First-principles data

Q: What does DFT-PBEsol give for a (1 1 0) slab of ordered Hf0.5Zr0.5Ga (I4_1md) (6.8 Å thick)?
A: The γ_surf is 1.84 J m-2.

Task: estimate the PET-OMat-S (machine-learned potential) result for a (11-20) slab of Ni2In-type FeNiGe (8.0 Å thick) (remark: not the ground state).
Answer: γ_surf 1.24 J m-2

Task: estimate the DFT-PBEsol result for the (010) surface of Y4CuIn (P21/m) (7.0 Å film).
Answer: γ_surf 1.13 J m-2

Q: What does HISS+SOC give for a (0 1 0) slab of ordered Cd0.2Zn0.8S0.6Te0.4 (Imm2) (6.1 Å thick) (remark: doubtful: it includes the strain energy of another functional's geometry)?
A: The γ_surf is 0.40 J m-2.